Simulation summary

Q: What does PBEsol give for neutral Pd on the Al site (Pd_Al) (next to 6 Al, 2 Pd and 6 Ru) in Ru3PdAl4 (Pmmm, #47) (32-atom cell, from the pure elements)?
A: The energy of formation is 2.27 eV.

Task: estimate the r²SCAN result for a neutral Hf-on-Ta antisite in HfZrTaSi6 (P2) (36-atom cell, from the pure elements).
Answer: energy of formation 0.05 eV

Task: estimate the r²SCAN result for a neutral Ga vacancy (site 4 of 7) in Ga7N2P2As3 (P1) (28-atom cell, from the pure elements) (remark: doubtful).
Answer: energy of formation 3.18 eV

Task: estimate the MACE-MPA-0 (machine-learned potential) result for a neutral Ag vacancy in CaAg2ZnF8 (C2/m) (24-atom cell, from the pure elements).
Answer: energy of formation 2.73 eV

Q: What does MACE-MPA-0 (machine-learned potential) give for neutral In on the Sc site (In_Sc) in Sc2IrInO8 (Cmmm, #65) (24-atom cell, from the pure elements)?
A: The energy of formation is 5.12 eV.

Q: What does r²SCAN give for neutral interstitial Ga (Ga_i) in In2Ga4N5As (P3, #143) (36-atom cell, from the pure elements)?
A: The energy of formation is 5.87 eV.

Task: estimate the PBEsol result for a neutral Pd vacancy (14-fold site) in V3Pd4 (P6/mmm) (28-atom cell, Pd-rich).
Answer: energy of formation 2.29 eV

Task: estimate the r²SCAN+D4 result for a neutral vacant S site (Va_S) (next to 4 Zn) in HgZn4S2Te3 (Cm, #8) (30-atom cell, from the pure elements) (remark: doubtful: it includes the strain energy of another functional's geometry).
Answer: energy of formation 3.91 eV

Q: What does r²SCAN+SOC give for a neutral vacant Cu site (Va_Cu) (next to 2 Au and 6 Sn) in Au2Cu3InSn6 (P-3m1, #164) (36-atom cell, from the pure elements) (remark: doubtful: it includes the strain energy of another functional's geometry)?
A: The energy of formation is 0.16 eV.

Task: estimate the r²SCAN+D3(BJ)-ATM result for a neutral interstitial Cu atom (Cu_i) in NaRa2O6At (Fm-3m, #225) (30-atom cell, from the pure elements).
Answer: energy of formation 2.89 eV

Task: estimate the r²SCAN+D4 result for neutral In on the Al site (In_Al) (site 2 of 2) in InAlN2 (Pmn2_1, #31) (32-atom cell, from the pure elements).
Answer: energy of formation 3.03 eV

Q: What does r²SCAN+SOC give for neutral W on the Ta site (W_Ta) (site 2 of 3) in Ta3W2Mo3P8 (Pm, #6) (32-atom cell, from the pure elements) (remark: doubtful: it includes the strain energy of another functional's geometry)?
A: The energy of formation is 1.21 eV.